{"compound": "AgCuSn2", "space_group": "P-3m1, No. 164", "method": "DFT-PBEsol", "density of states within about 0.2 eV of the Fermi energy [states/eV per atom]": 0.340, "mean magnitude of the group velocity on the Fermi surface [10⁵ m/s]": 10.65, "shear modulus (VRH average) [GPa]": 30.34, "Hill-averaged Young's modulus [GPa]": 81.17, "elastic constant C11 [GPa]": 116.9, "elastic constant C12 [GPa]": 74.20}
{"compound": "In2BAs3", "space_group": "I-4m2, No. 119", "system": "fixed Ga2BAs3 cell", "method": "DFT-PBEsol", "remark": "doubtful", "density of states within about 0.2 eV of the Fermi energy [states/eV per atom]": 0.071}
{"compound": "diyttrium carbide", "space_group": "R-3m, No. 166", "system": "under an applied pressure of 6 GPa", "method": "DFT-PBE", "density of states within about 0.2 eV of the Fermi energy [states/eV per atom]": 0.906, "mean magnitude of the group velocity on the Fermi surface [10⁵ m/s]": 2.369}
{"compound": "epsilon-zirconium dihydride", "system": "under an applied pressure of 4 GPa", "method": "DFT-PBE", "density of states within about 0.2 eV of the Fermi energy [states/eV per atom]": 0.193, "mean magnitude of the group velocity on the Fermi surface [10⁵ m/s]": 4.548, "Drude plasma energy ħω_p averaged over directions [eV]": 3.756, "unscreened plasma energy in the basal plane [eV]": 3.697, "ħω_p,c [eV]": 3.870, "mean ρ0 × λ over crystal directions [10⁻¹⁶ Ω m²]": 19.19}